Relaxed structures from a DFT study of interstitial K in HfZrO4 (P21)

They can include metastable forms and reference structures, such as a clean host or a free molecule. Learned potentials proposed many of the starting structures, and made any amorphous part.

A periodic cell (Hf16KO64Zr16, atomic moments summing to 0.9 μB), relaxed in r2SCAN with forces of up to 0.13 eV/Å left:
97
Lattice="-0.0046 0 10.5321 10.0993 0 5.2652 -0.0023 10.1551 5.266" pbc="T T T"
Zr 1.209 2.696 2.397
Zr 4.098 0.039 2.734
O 2.793 3.415 3.449
O 0.141 1.324 3.848
O 0.14 6.329 3.836
O 5.299 1.301 3.9
O 0.135 3.822 4.029
O 2.838 0.71 4.519
O 7.942 0.68 4.608
O 2.799 5.888 4.554
Hf 3.848 2.509 5.075
Hf 1.173 5.007 5.361
Hf 1.133 0.001 5.54
O 2.165 3.208 5.962
O 7.218 3.246 5.954
O 2.196 8.408 5.967
O 10.072 1.229 6.435
O 4.822 1.254 6.458
O 4.811 6.326 6.467
O 4.83 3.783 6.672
O 2.142 5.641 7.147
O 2.134 0.707 7.194
O 7.194 0.738 7.169
O 7.159 5.766 7.176
Zr 1.163 2.559 7.739
Zr 1.214 7.361 7.694
Zr 6.206 7.591 7.73
Zr 6.181 2.536 7.756
Zr 3.87 0 8.025
K 1.467 9.965 7.957
Zr 3.874 5.017 8.114
Zr 8.857 5.086 8.064
O 2.96 8.205 8.526
O 7.878 3.263 8.621
O 7.922 8.268 8.608
O 2.862 3.199 8.65
O 0.163 1.238 9.087
O 5.191 1.238 9.103
O 0.091 6.31 9.085
O 5.213 6.314 9.14
O 0.167 3.79 9.324
O 5.288 8.877 9.312
O 5.186 3.775 9.372
O 0.084 8.86 9.455
O 2.809 0.675 9.772
O 7.88 0.755 9.818
O 7.85 5.796 9.836
O 2.751 5.884 9.758
Hf 8.92 2.531 10.336
Hf 3.844 7.631 10.312
Hf 8.884 7.573 10.374
Hf 3.733 2.411 10.505
Hf 6.167 5.041 10.695
Hf 1.106 5.131 10.661
Hf 6.221 10.153 10.709
O 2.161 3.492 11.194
O 2.188 8.366 11.224
O 7.23 8.351 11.249
O 7.261 3.302 11.258
O 5.067 1.275 11.655
O 9.858 1.258 11.737
O 4.804 6.333 11.709
O 9.914 6.261 11.677
O 9.899 3.774 11.911
O 9.874 8.78 11.914
O 4.848 8.877 11.902
O 4.825 3.782 11.978
O 2.72 1.362 12.215
O 2.119 5.81 12.431
O 7.168 5.773 12.449
O 7.219 0.677 12.468
Zr 6.247 2.555 12.973
Zr 1.174 7.59 12.996
Zr 6.178 7.599 12.973
Zr 8.851 5.017 13.299
Zr 3.838 5.104 13.328
Zr 8.822 10.093 13.341
O 7.949 3.194 13.893
O 2.855 8.338 13.872
O 7.858 8.307 13.896
O 5.199 6.343 14.393
O 5.208 3.806 14.589
O 0.149 8.836 14.574
O 5.223 8.872 14.556
O 7.85 5.772 15.082
Hf 8.91 2.505 15.65
Hf 3.861 7.626 15.622
Hf 8.867 7.58 15.633
Hf 1.106 10.086 15.77
Hf 6.249 10.119 15.911
Hf 6.179 5.047 15.961
O 7.249 8.347 16.52
O 9.852 6.35 16.988
O 4.874 8.86 17.132
O 9.831 3.81 17.166
O 9.918 8.874 17.25
Zr 8.864 10.129 18.577

A periodic cell (Hf16KO64Zr16, charge -2, atomic moments summing to 0.8 μB), relaxed in r2SCAN with forces of up to 0.25 eV/Å left:
97
Lattice="-0.0046 0 10.5321 10.0993 0 5.2652 -0.0023 10.1551 5.266" pbc="T T T"
O 2.196 0.682 1.917
Zr 1.238 2.539 2.41
Zr 3.941 0.082 2.815
O 2.978 3.148 3.282
O 0.135 1.275 3.73
O 5.226 1.367 3.923
O 0.19 6.274 3.894
O 0.32 3.798 4.008
O 7.866 0.774 4.543
O 2.866 5.865 4.543
O 2.854 0.749 4.577
Hf 3.854 2.567 5.155
Hf 6.18 0.111 5.447
Hf 1.258 5.091 5.433
O 2.208 3.328 5.985
O 7.249 3.284 5.993
O 2.184 8.312 5.997
O 0.093 1.399 6.202
O 9.901 1.234 6.397
O 4.837 1.333 6.52
O 4.86 6.384 6.504
O 4.872 3.848 6.717
O 2.206 0.7 7.196
O 7.195 0.745 7.231
O 7.187 5.739 7.231
O 2.25 5.792 7.198
Zr 1.186 2.493 7.717
Zr 6.228 2.602 7.75
Zr 6.22 7.7 7.694
Zr 1.242 7.601 7.793
Zr 8.922 5.097 8.046
Zr 3.87 0.036 8.088
Zr 8.905 0.001 8.056
Zr 3.943 5.115 8.094
O 8.019 3.181 8.549
O 2.91 3.24 8.58
O 8.007 7.819 8.749
O 2.899 8.397 8.661
O 0.132 1.144 9.035
O 5.225 1.282 9.137
O 0.181 6.322 9.143
O 5.247 6.42 9.162
O 0.173 3.754 9.279
O 5.324 3.827 9.262
O 0.189 8.877 9.414
O 5.243 8.954 9.351
O 2.827 0.688 9.841
O 2.845 5.856 9.828
O 7.988 5.497 9.891
O 7.893 0.767 10.052
Hf 9.022 2.633 10.224
Hf 3.872 2.513 10.279
Hf 3.905 7.64 10.366
Hf 8.748 7.282 10.625
Hf 1.188 5.041 10.684
Hf 1.235 10.108 10.695
Hf 6.183 5.032 10.83
O 2.075 3.164 11.121
O 7.271 8.554 11.213
O 7.209 3.313 11.288
O 2.208 8.312 11.283
O 4.49 3.911 11.568
O 4.973 1.312 11.76
O 10.075 6.29 11.785
O 4.907 6.466 11.784
O 9.852 3.776 11.923
O 4.853 8.964 11.928
O 9.952 8.857 12.1
O 7.548 6.26 12.204
O 2.139 5.719 12.415
K 8.168 1.651 12.618
Zr 5.844 2.988 13.017
Zr 1.253 7.481 13.037
Zr 6.223 7.736 12.991
Zr 4.038 5.088 13.311
Zr 8.855 5.061 13.342
O 2.868 8.348 13.901
O 7.917 8.414 13.924
O 7.786 3.437 14.008
O 5.343 6.45 14.44
O 5.218 8.935 14.589
O 5.121 3.92 14.824
O 0.125 8.703 14.844
O 7.94 5.819 15.075
Hf 8.908 2.554 15.639
Hf 3.864 7.619 15.633
Hf 8.928 7.585 15.624
Hf 6.251 5.156 15.997
Hf 6.204 10.046 16.007
Hf 1.17 10.096 16.007
O 7.114 8.043 16.336
O 9.901 6.341 16.996
O 4.717 8.896 17.144
O 9.887 3.803 17.169
O 9.903 8.888 17.33
O 7 9.782 17.963
Zr 8.857 9.618 18.955

A periodic cell (Hf16KO64Zr16, charge -3, atomic moments summing to 1.6 μB), relaxed in r2SCAN with forces of up to 0.30 eV/Å left:
97
Lattice="-0.0046 0 10.5321 10.0993 0 5.2652 -0.0023 10.1551 5.266" pbc="T T T"
O 2.185 0.675 1.922
Zr 1.224 2.539 2.419
Zr 3.932 0.065 2.813
O 2.963 3.15 3.287
O 0.118 1.275 3.733
O 5.199 1.363 3.919
O 0.213 6.258 3.896
O 0.312 3.791 4.019
O 2.836 0.741 4.58
O 7.825 0.841 4.592
O 2.88 5.848 4.564
Hf 3.837 2.563 5.154
Hf 6.163 0.113 5.447
Hf 1.245 5.099 5.431
O 2.2 3.329 5.994
O 7.236 3.278 5.992
O 2.198 8.317 5.998
O 0.099 1.43 6.199
O 9.896 1.244 6.408
O 4.825 1.334 6.52
O 4.861 6.38 6.501
O 4.858 3.843 6.717
O 2.193 0.696 7.213
O 7.159 5.691 7.225
O 2.24 5.793 7.208
O 7.177 0.731 7.254
Zr 1.178 2.502 7.726
Zr 6.234 7.681 7.696
Zr 6.22 2.604 7.751
Zr 1.234 7.612 7.767
Zr 8.903 0.006 8.043
Zr 3.869 0.024 8.091
Zr 3.943 5.119 8.093
Zr 8.91 5.12 8.064
O 8.011 3.178 8.549
O 2.908 3.24 8.585
O 8.062 7.697 8.643
O 2.904 8.372 8.65
O 0.127 1.166 9.074
O 5.218 1.286 9.139
O 0.192 6.339 9.151
O 5.253 6.413 9.165
O 0.175 3.77 9.284
O 5.324 3.829 9.263
O 0.207 8.887 9.367
O 5.232 8.943 9.356
O 2.833 0.683 9.845
O 2.854 5.843 9.834
O 8.002 5.486 9.911
O 7.893 0.763 10.069
Hf 9.002 2.642 10.235
Hf 3.873 2.514 10.281
Hf 3.902 7.635 10.371
Hf 8.777 7.363 10.572
Hf 1.195 5.048 10.707
Hf 1.207 10.106 10.707
Hf 6.2 5.038 10.837
O 2.073 3.16 11.13
O 7.223 8.538 11.197
O 7.203 3.293 11.29
O 2.218 8.326 11.273
O 4.494 3.912 11.568
O 4.96 1.311 11.764
O 10.071 6.319 11.771
O 4.911 6.464 11.785
O 9.847 3.795 11.933
O 4.846 8.964 11.931
O 9.926 8.867 12.024
O 7.548 6.268 12.205
O 2.141 5.722 12.419
K 8.179 1.617 12.647
Zr 5.847 2.983 13.019
Zr 1.223 7.534 13.032
Zr 6.23 7.741 12.987
Zr 4.031 5.089 13.312
Zr 8.858 5.09 13.344
O 2.935 8.311 13.868
O 7.937 8.412 13.914
O 7.787 3.457 14.001
O 5.348 6.444 14.438
O 5.244 8.941 14.594
O 0.341 8.682 14.705
O 5.113 3.91 14.824
O 7.948 5.829 15.088
Hf 8.908 2.572 15.646
Hf 3.871 7.616 15.621
Hf 8.952 7.609 15.639
Hf 6.253 5.147 15.988
Hf 6.21 10.04 16.033
Hf 1.166 10.102 15.99
O 7.127 8.052 16.336
O 9.895 6.334 17.005
O 4.714 8.888 17.138
O 9.883 3.811 17.183
O 9.911 8.869 17.28
O 6.958 9.771 18.005
Zr 8.826 9.613 19.056

A periodic cell (Hf16KO64Zr16, charge +1), relaxed in r2SCAN with forces of up to 0.14 eV/Å left:
97
Lattice="-0.0046 0 10.5321 10.0993 0 5.2652 -0.0023 10.1551 5.266" pbc="T T T"
O 2.099 0.6 1.824
Zr 1.088 2.488 2.622
Zr 3.835 0.017 2.793
O 2.863 3.152 3.329
O 0.157 1.223 3.859
O 5.188 1.259 3.87
O 0.189 6.369 3.877
O 0.185 3.796 4.086
O 2.801 0.755 4.534
O 7.768 0.763 4.517
O 2.858 5.724 4.506
Hf 3.865 2.538 5.099
Hf 1.156 5.112 5.428
O 2.165 3.271 5.923
O 7.21 3.284 5.954
O 2.289 7.922 6.071
O 4.844 6.296 6.45
O 4.803 1.26 6.468
O 9.652 1.359 6.579
O 4.836 3.777 6.68
O 2.123 0.728 7.218
O 7.117 0.659 7.186
O 7.191 5.763 7.179
O 2.068 5.608 7.252
Zr 1.12 2.593 7.598
Zr 6.249 2.528 7.713
Zr 6.199 7.601 7.731
Zr 1.17 7.534 7.868
Zr 8.915 5.091 8.041
Zr 3.861 0.044 8.057
Zr 3.827 5.037 8.069
O 7.96 3.243 8.557
O 7.905 8.293 8.605
O 2.847 8.383 8.632
O 2.882 3.167 8.687
O 5.268 1.294 9.132
O 5.195 6.339 9.104
O 0.122 6.349 9.19
O 5.297 3.84 9.309
O 0.163 8.873 9.344
O 5.213 8.879 9.315
O 0.172 3.855 9.366
O 2.761 5.946 9.749
O 7.872 0.709 9.786
O 7.922 5.819 9.811
O 3.04 0.613 9.899
Hf 8.869 2.52 10.345
K 1.381 2.074 10.45
Hf 4.093 2.622 10.391
Hf 3.854 7.62 10.357
Hf 8.892 7.608 10.373
Hf 6.265 5.106 10.703
Hf 1.165 5.186 10.749
Hf 1.158 10.144 10.687
Hf 6.152 10.139 10.704
O 7.241 3.256 11.202
O 7.247 8.38 11.226
O 2.198 8.405 11.292
O 2.603 3.738 11.394
O 9.91 1.276 11.623
O 4.851 1.281 11.749
O 4.84 6.321 11.672
O 9.881 6.358 11.762
O 9.847 3.823 11.902
O 4.811 8.855 11.943
O 10.068 8.865 11.924
O 5.023 3.807 11.953
O 7.176 0.72 12.397
O 7.225 5.811 12.414
O 2.151 5.999 12.453
Zr 6.236 2.523 13.038
Zr 6.216 7.599 12.971
Zr 1.105 7.687 12.987
Zr 3.732 4.952 13.182
Zr 8.9 5.096 13.344
Zr 8.898 10.144 13.258
O 7.941 8.283 13.828
O 7.864 3.337 13.883
O 9.985 1.397 14.124
O 2.673 8.492 14.142
O 5.197 6.295 14.314
O 5.241 8.854 14.532
O 5.187 3.785 14.599
O 0.114 8.931 14.595
O 7.842 5.842 15.091
Hf 3.993 7.469 15.54
Hf 8.773 2.473 15.579
Hf 8.855 7.638 15.616
Hf 6.196 5.042 15.936
Hf 1.555 9.542 15.886
Hf 6.185 10.139 15.938
O 7.197 8.364 16.49
O 9.845 6.39 17.023
O 10.082 3.847 17.243
O 4.814 8.868 17.162
O 9.863 8.906 17.178
Zr 8.829 10.149 18.528

A periodic cell (Hf16KO64Zr16, atomic moments summing to 0.8 μB), relaxed in r2SCAN with forces of up to 0.42 eV/Å left:
97
Lattice="-0.0046 0 10.5321 10.0993 0 5.2652 -0.0023 10.1551 5.266" pbc="T T T"
O 2.191 0.728 1.888
Zr 1.182 2.568 2.409
Zr 3.893 0.039 2.789
O 2.899 3.255 3.305
O 0.079 1.304 3.673
O 5.212 1.365 3.862
O 0.218 6.295 3.915
O 0.256 3.825 4.004
O 2.834 0.793 4.542
O 7.79 0.829 4.565
O 2.824 5.828 4.585
Hf 3.819 2.587 5.119
Hf 6.168 0.036 5.454
Hf 1.153 5.093 5.47
O 7.193 3.27 5.957
O 2.206 3.355 5.991
O 2.162 8.341 5.99
O 0.15 1.469 6.124
O 9.9 1.275 6.372
O 4.82 1.307 6.464
O 4.824 6.381 6.497
O 4.843 3.84 6.663
O 2.188 0.672 7.201
O 7.166 0.711 7.22
O 7.122 5.693 7.218
O 2.159 5.814 7.207
Zr 1.2 2.484 7.708
Zr 6.189 2.579 7.728
Zr 6.217 7.69 7.668
Zr 1.192 7.65 7.757
Zr 3.874 0.011 8.066
Zr 3.87 5.114 8.068
Zr 8.891 5.169 8.057
O 7.936 3.247 8.544
O 2.902 3.233 8.59
O 8.084 7.712 8.551
O 2.873 8.386 8.644
O 0.108 1.177 9.039
O 5.211 1.284 9.129
O 5.253 6.386 9.148
O 0.186 6.355 9.163
O 0.14 3.776 9.299
O 5.232 3.828 9.328
O 0.179 8.908 9.329
O 5.222 8.931 9.333
O 2.849 0.742 9.841
O 2.842 5.826 9.835
O 7.893 0.741 10.01
O 7.984 5.591 9.952
Hf 8.972 2.638 10.181
Hf 3.866 2.534 10.33
Hf 8.905 7.509 10.445
Hf 3.88 7.627 10.361
Hf 1.137 5.074 10.672
Hf 6.203 5.089 10.7
Hf 1.213 10.116 10.667
O 2.157 3.266 11.169
O 7.208 8.359 11.199
O 7.156 3.264 11.262
O 2.2 8.329 11.255
O 4.996 1.338 11.771
O 9.914 6.345 11.814
O 4.823 6.393 11.761
O 9.837 3.804 11.931
O 4.729 3.912 11.903
O 4.848 8.916 11.926
O 9.909 8.902 11.96
O 2.084 5.765 12.439
O 7.177 5.821 12.459
K 8.287 1.625 12.55
Zr 1.162 7.623 13.001
Zr 6.205 7.646 13.001
Zr 5.942 2.81 13.082
Zr 8.889 5.108 13.349
Zr 8.883 10.146 13.286
Zr 3.774 5.195 13.357
O 7.943 8.323 13.848
O 7.742 3.399 13.95
O 2.907 8.297 13.866
O 5.214 6.39 14.411
O 5.128 3.921 14.624
O 5.231 8.907 14.572
O 0.317 8.723 14.672
O 7.935 5.792 15.116
Hf 8.876 2.562 15.643
Hf 3.839 7.636 15.637
Hf 8.92 7.616 15.624
Hf 6.23 5.137 15.991
Hf 6.205 10.035 15.985
Hf 1.169 10.15 15.96
O 7.089 8.055 16.301
O 9.872 6.369 17.01
O 4.698 8.905 17.117
O 9.869 3.835 17.176
O 9.884 8.928 17.233
O 6.958 9.825 17.955
Zr 8.79 9.648 19.006

A periodic cell (Hf16KO64Zr16, atomic moments summing to 0.9 μB), relaxed in r2SCAN with forces of up to 0.20 eV/Å left:
97
Lattice="-0.0046 0 10.5321 10.0993 0 5.2652 -0.0023 10.1551 5.266" pbc="T T T"
O 0.025 1.306 1.14
O 2.184 0.71 1.954
Zr 1.213 2.582 2.461
Zr 3.832 0.005 2.803
O 2.913 3.228 3.379
O 5.231 1.271 3.838
O 0.254 1.33 3.913
O 0.162 6.372 3.875
O 0.173 3.836 4.077
O 7.873 0.722 4.5
O 2.9 0.717 4.624
O 2.813 5.805 4.568
Hf 3.878 2.536 5.136
Hf 1.143 5.075 5.449
Hf 1.185 0.028 5.458
O 7.233 3.525 5.948
O 2.182 3.28 5.974
O 2.218 8.386 6.015
O 5.029 1.258 6.449
O 4.817 6.38 6.478
O 4.8 3.841 6.655
O 7.756 1.363 6.933
O 2.154 0.769 7.185
O 2.124 5.801 7.192
O 7.187 5.844 7.182
Zr 6.263 2.721 7.678
Zr 1.147 2.566 7.774
Zr 1.168 7.623 7.752
Zr 6.24 7.622 7.756
Zr 9.149 0.066 8.013
Zr 3.818 5.121 8.085
Zr 8.904 5.132 8.074
O 2.837 3.301 8.64
O 2.883 8.302 8.632
O 7.918 8.374 8.626
O 7.86 3.43 8.718
O 0.153 1.27 9.117
O 5.193 1.357 9.125
O 5.202 6.364 9.122
O 0.176 6.344 9.158
O 5.198 3.854 9.31
O 0.246 8.907 9.332
O 5.216 8.875 9.342
O 0.145 3.805 9.394
O 7.893 0.745 9.796
O 2.832 0.796 9.835
O 7.858 5.916 9.832
O 2.814 5.83 9.855
Hf 8.908 2.537 10.356
Hf 3.882 2.563 10.353
Hf 3.85 7.609 10.398
Hf 8.926 7.655 10.373
Hf 6.192 10.134 10.528
Hf 6.233 5.037 10.642
Hf 1.134 5.072 10.711
Hf 6.191 0.032 10.829
O 7.228 3.242 11.241
O 2.226 3.335 11.279
O 2.192 8.385 11.27
O 7.26 8.444 11.251
O 9.882 1.281 11.736
O 4.878 6.289 11.694
O 9.873 6.354 11.748
O 4.816 1.287 11.755
O 4.863 3.804 11.931
O 9.938 8.886 11.885
O 9.895 3.812 11.96
O 4.828 8.797 11.953
O 7.207 5.677 12.423
O 7.2 0.745 12.472
O 2.132 5.807 12.466
Zr 6.226 2.59 13.02
Zr 6.276 7.389 12.976
Zr 1.137 7.627 12.993
Zr 8.937 0.03 13.304
Zr 3.812 5.047 13.318
K 6.517 9.985 13.253
Zr 8.938 5.05 13.395
Zr 3.777 10.119 13.363
O 8.02 8.235 13.811
O 7.921 3.24 13.931
O 2.806 8.343 13.925
O 5.151 6.344 14.369
O 5.228 3.822 14.61
O 0.18 8.903 14.578
O 5.127 8.897 14.755
O 7.809 5.915 15.039
Hf 8.902 7.659 15.597
Hf 3.822 7.607 15.659
Hf 8.798 2.449 15.78
Hf 6.168 5.162 15.947
Hf 1.208 10.15 15.931
O 7.25 8.402 16.509
O 9.865 6.359 16.988
O 9.91 8.903 17.184
O 9.889 3.81 17.262
O 4.886 8.905 17.284

A periodic cell (Hf16KO64Zr16, charge -3, atomic moments summing to 1.7 μB), relaxed in r2SCAN with forces of up to 0.27 eV/Å left:
97
Lattice="-0.0046 0 10.5321 10.0993 0 5.2652 -0.0023 10.1551 5.266" pbc="T T T"
O 2.158 0.776 1.924
Zr 1.205 2.563 2.458
Zr 3.858 0.032 2.805
O 2.879 3.278 3.333
O 0.184 6.331 3.803
O 0.171 1.308 3.874
O 5.201 1.283 3.896
O 0.203 3.813 4.03
O 7.92 0.594 4.644
O 2.802 0.8 4.573
Hf 3.84 2.56 5.123
Hf 1.208 5.098 5.24
Hf 6.174 0.019 5.441
O 7.254 3.28 5.951
O 2.199 3.375 5.983
O 2.217 8.599 5.952
O 0.067 6.399 6.341
O 5.082 6.387 6.372
O 4.801 1.284 6.501
O 9.886 1.276 6.518
O 4.869 3.793 6.585
O 2.701 6.379 6.826
O 7.255 5.774 7.133
O 2.147 0.642 7.167
O 7.162 0.732 7.207
Zr 1.152 2.37 7.746
Zr 6.202 2.572 7.731
Zr 6.268 7.634 7.705
Zr 1.195 7.749 7.693
K 1.314 4.987 7.964
Zr 4.071 5.131 8.001
Zr 8.892 5.085 8.046
Zr 8.883 0.051 8.091
O 2.923 3.192 8.546
O 7.96 3.201 8.595
O 7.97 8.256 8.622
O 2.85 8.464 8.701
O 5.211 1.266 9.141
O 0.143 1.208 9.155
O 5.323 6.404 9.181
O 5.333 3.797 9.303
O 5.232 8.906 9.332
O 0.102 8.988 9.338
O 0.011 3.775 9.414
O 0.369 6.548 9.358
O 2.766 0.803 9.787
O 2.9 5.784 9.797
O 7.925 5.759 9.798
O 7.853 0.789 9.86
Hf 3.835 2.576 10.291
Hf 3.848 7.597 10.327
Hf 8.953 2.55 10.351
Hf 8.875 7.561 10.445
Hf 1.115 0.033 10.705
Hf 1.161 10.123 10.681
Hf 1.117 5.123 10.778
Hf 6.215 5.104 10.752
O 2.137 3.272 11.192
O 2.188 8.346 11.242
O 7.194 8.436 11.204
O 7.351 3.407 11.303
O 9.885 1.214 11.724
O 4.816 1.277 11.706
O 4.735 3.805 11.788
O 4.86 6.373 11.756
O 9.877 3.725 11.873
O 4.822 8.906 11.94
O 9.797 8.908 11.925
O 7.4 6.16 12.205
O 2.168 5.817 12.418
O 7.148 0.643 12.469
Zr 6.131 2.593 12.982
Zr 1.165 7.644 13.013
Zr 6.219 7.701 12.994
Zr 8.371 4.64 13.164
Zr 3.956 5.101 13.272
Zr 3.856 10.137 13.39
O 7.935 2.793 13.902
O 2.862 8.315 13.92
O 7.883 8.407 13.919
O 5.278 6.351 14.351
O 5.168 3.791 14.605
O 0.172 8.849 14.634
O 5.185 8.889 14.645
O 2.867 5.807 14.948
O 7.919 5.759 14.96
Hf 8.959 7.587 15.573
Hf 8.904 2.475 15.683
Hf 3.75 7.521 15.767
Hf 6.26 5.073 15.89
Hf 6.195 10.135 15.98
O 7.266 8.363 16.508
O 9.83 6.342 17.056
O 9.914 3.811 17.236
O 9.908 8.869 17.207
O 4.845 8.878 17.253
Zr 8.836 10.119 18.621

A periodic cell (Hf16KO64Zr16, charge -3, atomic moments summing to 1.5 μB), relaxed in r2SCAN with forces of up to 0.13 eV/Å left:
97
Lattice="-0.0046 0 10.5321 10.0993 0 5.2652 -0.0023 10.1551 5.266" pbc="T T T"
O 0.05 1.462 1.073
Zr 1.166 2.653 2.426
Zr 4.029 0.092 2.759
O 2.901 3.308 3.329
O 5.282 1.329 3.857
O 0.194 6.438 3.902
O 0.373 1.453 3.972
O 0.151 3.923 3.987
O 2.896 0.655 4.53
O 7.912 0.787 4.539
O 2.847 5.773 4.619
Hf 3.846 2.511 5.046
Hf 1.119 5.053 5.422
Hf 6.238 0.05 5.481
Hf 1.09 0.114 5.552
O 2.086 3.068 5.814
O 7.216 3.333 5.94
O 2.175 8.46 6.032
O 4.838 1.286 6.468
O 4.844 6.353 6.494
O 4.831 3.801 6.62
O 7.32 1.01 7.011
O 2.125 0.728 7.215
O 7.184 5.843 7.198
O 1.929 4.975 7.341
Zr 6.249 2.594 7.716
Zr 1.178 2.71 7.695
Zr 1.698 7.019 7.749
Zr 6.222 7.658 7.755
Zr 3.878 0.044 8.052
Zr 3.903 5.008 8.07
Zr 8.895 5.195 8.104
K 1.152 9.601 8.103
O 2.966 3.079 8.613
O 7.894 3.395 8.61
O 7.959 8.338 8.618
O 3.118 8.361 8.552
O 5.233 1.288 9.086
O 0.194 1.351 9.069
O 0.198 6.418 9.216
O 5.244 6.387 9.16
O 0.197 3.88 9.317
O 5.366 8.945 9.324
O 5.195 3.837 9.367
O 7.811 0.844 9.698
O 2.733 5.974 9.681
O 2.884 0.707 9.812
O 7.898 5.884 9.882
Hf 8.934 2.554 10.268
Hf 3.89 7.704 10.334
Hf 3.821 2.51 10.414
Hf 8.987 7.72 10.391
Hf 6.22 0.021 10.62
Hf 1.141 0.083 10.586
Hf 6.218 5.098 10.704
Hf 1.129 5.169 10.71
O 2.108 8.381 11.134
O 7.213 3.25 11.175
O 2.231 3.479 11.184
O 7.272 8.469 11.317
O 4.961 1.305 11.683
O 4.802 6.368 11.708
O 9.698 9.105 11.701
O 9.813 1.336 11.768
O 9.785 3.861 11.84
O 9.966 6.419 11.781
O 4.746 8.919 11.856
O 4.861 3.823 11.951
O 2.452 1.048 12.311
O 7.203 0.695 12.421
O 2.162 5.839 12.448
O 7.118 5.679 12.463
Zr 6.299 2.602 12.953
Zr 1.19 7.681 13.005
Zr 6.129 7.661 13.04
Zr 8.903 0.077 13.331
Zr 3.875 5.103 13.325
Zr 8.884 5.22 13.341
Zr 8.339 9.695 13.264
O 7.983 3.256 13.838
O 8.04 7.705 13.801
O 2.885 8.31 13.873
O 5.203 6.346 14.446
O 5.245 3.824 14.575
O 0.238 8.951 14.553
O 5.121 8.872 14.659
O 9.711 9.173 14.939
O 7.947 5.636 15.201
Hf 8.92 2.602 15.634
Hf 3.781 7.607 15.693
Hf 8.883 7.562 15.712
Hf 6.185 5.086 15.955
O 7.217 8.375 16.449
O 9.894 6.404 17.083
O 9.865 3.915 17.179
O 4.893 8.916 17.2
O 9.94 8.94 17.328

A periodic cell (Hf16KO64Zr16, charge -2, atomic moments summing to 0.7 μB), relaxed in r2SCAN with forces of up to 0.21 eV/Å left:
97
Lattice="-0.0046 0 10.5321 10.0993 0 5.2652 -0.0023 10.1551 5.266" pbc="T T T"
O 0.002 1.437 1.09
Zr 1.153 2.634 2.414
Zr 4.013 0.108 2.783
O 2.878 3.323 3.331
O 5.284 1.341 3.869
O 0.183 6.41 3.884
O 0.337 1.421 3.952
O 0.129 3.883 3.962
O 2.881 0.684 4.528
O 7.926 0.798 4.567
O 2.821 5.821 4.664
Hf 3.837 2.534 5.054
Hf 6.227 0.088 5.436
Hf 1.076 5.024 5.358
Hf 1.084 0.112 5.551
O 2.056 3.067 5.796
O 7.223 3.294 5.947
O 2.191 8.289 6.068
O 4.903 6.367 6.439
O 4.801 1.298 6.453
O 4.833 3.808 6.585
O 7.186 0.905 7.092
O 2.112 0.737 7.221
O 7.198 5.844 7.183
O 1.936 5.034 7.253
Zr 6.198 2.599 7.724
Zr 1.178 2.703 7.68
Zr 1.769 6.988 7.824
Zr 6.217 7.656 7.753
Zr 3.856 0.059 8.047
Zr 3.888 5.051 8.034
Zr 8.882 5.175 8.084
K 1.157 9.584 8.097
O 2.94 3.093 8.606
O 7.876 3.364 8.597
O 7.958 8.339 8.644
O 3.106 8.418 8.612
O 0.207 1.336 9.086
O 5.213 1.288 9.097
O 0.207 6.44 9.218
O 5.271 6.4 9.172
O 0.215 3.891 9.289
O 5.371 8.955 9.321
O 5.202 3.826 9.37
O 7.801 0.806 9.71
O 2.73 5.99 9.711
O 2.885 0.68 9.823
O 7.909 5.863 9.877
Hf 8.91 2.527 10.26
Hf 3.907 7.714 10.345
Hf 3.817 2.53 10.399
Hf 8.992 7.694 10.387
Hf 1.131 0.081 10.592
Hf 6.215 0.053 10.675
Hf 6.211 5.086 10.68
Hf 1.132 5.177 10.712
O 7.203 3.244 11.177
O 2.217 3.47 11.187
O 2.142 8.399 11.171
O 7.285 8.485 11.352
O 4.947 1.329 11.705
O 4.817 6.376 11.714
O 9.7 9.098 11.699
O 9.802 1.323 11.77
O 9.773 3.849 11.818
O 10.011 6.406 11.758
O 4.851 3.847 11.949
O 4.811 8.939 11.877
O 2.426 1.025 12.293
O 7.15 5.708 12.449
O 7.198 0.711 12.455
O 2.165 5.846 12.456
Zr 6.288 2.625 12.957
Zr 6.119 7.607 12.989
Zr 1.209 7.678 13.019
Zr 8.393 9.691 13.243
Zr 8.903 0.064 13.341
Zr 3.851 5.096 13.334
Zr 8.918 5.205 13.319
O 7.988 3.269 13.835
O 7.962 7.794 13.861
O 2.926 8.329 13.877
O 5.197 6.347 14.412
O 5.242 3.831 14.558
O 0.258 8.926 14.571
O 5.245 8.902 14.597
O 9.733 9.153 14.948
O 7.962 5.647 15.176
Hf 8.938 2.621 15.616
Hf 3.864 7.645 15.669
Hf 8.87 7.567 15.739
Hf 6.206 5.064 15.942
O 7.228 8.409 16.501
O 9.902 6.406 17.086
O 9.864 3.907 17.159
O 4.866 8.928 17.187
O 9.953 8.935 17.346
